DFT results

In the lab, Fe3Al (Fm-3m) shows a density of 6.72 g/cm³. GGA-PBEsol gives L12 triiron aluminide in Pm-3m (FM spin arrangement) an a of 3.613 Å, a mass density of 6.847 g/cm³ and an average nearest-neighbor distance ⟨dNN⟩ of 2.555 Å.
GGA-PBEsol predicts that WAl in P4/mmm (at the lattice parameters of TiAl) has a N(E) within ~0.2 eV of EF of 0.770 states/eV per atom, an average band velocity magnitude at EF of 5.931 10⁵ m/s, an elastic stiffness c11 of 297.7 GPa, an elastic stiffness c12 of 64.88 GPa, an elastic stiffness c13 of 140.6 GPa and an elastic stiffness c33 of 209.8 GPa.
GGA-PBEsol predicts that Cs2LiVO4 in Cmc21 (+1% isotropic strain within the (001) plane) (remark: doubtful) has an electron effective mass of 3.81 m_e.
GGA-PBE gives Al2PAs in P3m1 (+1.2% biaxial strain in the (0001) plane) an a of 4.011 Å, a lattice parameter c of 6.478 Å, a mass density of 2.941 g/cm³, an average nearest-neighbor distance ⟨dNN⟩ of 2.423 Å, a shortest bond length from Al to its first coordination sphere of 2.396 Å and a d_max from Al to its first coordination shell of 2.489 Å.